Crystal & Case & Theory & Remark & Result \\
\hline
hydroxylated α-cristobalite SiO$_2$(101) with 4.9 single silanols per nm² & reaction O-H* + Fe(acac)3 → O-Fe(acac)2* + Hacac (first ligand exchange), surface supercell of 1.63 nm² & RPBE//r²SCAN+rVV10 & r2SCAN+rVV10 missed its lab check on barriers; a higher saddle may lie on the way; no saddle was found & activation barrier from the adsorbed state -0.14 eV; overall barrier height, largest energy difference between any state and a later, higher one, counting desorption 0.74 eV \\
hydroxylated Al$_2$O$_3$(0001) of the α phase, with 15.3 bridging OH groups per nm² & reaction O-H* + Pt(MeCp)Me3 → O-Pt(MeCp)Me2* + CH4 (first ligand exchange), simulation cell of area 1.37 nm² & HSE06-D3(BJ)//r²SCAN+rVV10 & r2SCAN+rVV10 missed its lab check on barriers & E$_a$ (from the adsorbed state) 2.27 eV; saddle-point energy relative to the reactant asymptote 1.37 eV; transition-state energy relative to the adsorbed products 2.03 eV; largest energy rise from any state to any later state along the reaction coordinate, including product desorption 2.27 eV \\